{"compound": "ordered YTa0.5Nb0.5Sn", "space_group": "P-4m2, no. 115", "method": "DFT (PBEsol)", "lowest optical phonon frequency at Γ (imaginary shown as negative) [cm⁻¹]": 81.80}